| Crystal | Space group | System | Theory | Calculated band-gap energy [eV] |
|---|---|---|---|---|
| AgBS2 | - | (001) thin film, approximately 9 Å thick, indexed in the ordered unit cell, with Te on the outermost S sites | HSE12 | 2.63 |
| Sc2NbVO8 | Amm2, no. 38 | - | r²SCANh | 4.61 |